Crystal; System; Theory; Remark; Activation barrier (from the adsorbed state) [eV]; Transition-state energy (relative to the separated reactants) [eV]; Reverse barrier (from the adsorbed products) [eV]; Overall barrier (largest rise from any state to a later one, desorption included) [eV]
low-cristobalite SiO2(101) carrying 4.9 single (Q³) SiOH groups per 100 Å²; "reaction O-Mg(C5H5)* + H2 → O-MgH* + CpH (co-reactant's ligand exchange; following O-H* + MgCp2 → O-Mg(C5H5)* + CpH; the grafted Mg is bonded to one O and one OH of the surface), computational cell spanning 1.63 nm^2"; HSE06-D3(BJ)//r²SCAN+rVV10; r2SCAN+rVV10 missed its lab check on barriers; 1.15; 1.08; 0.48; 1.34